Calculated properties

Compound & Case & Functional & Remark & Optical permittivity perpendicular to c & Optical permittivity along c \\
\hline
wurtzite ZnO with Cd on 8.33% of the cation sites & (0001) film at -3% biaxial strain, one quasi-random Zn44Cd4O48 cell & PBEsol & the same calculation in r2SCAN+rVV10 missed its lab check; the gap is narrow, which makes responses unsure & 5.75 & 5.87 \\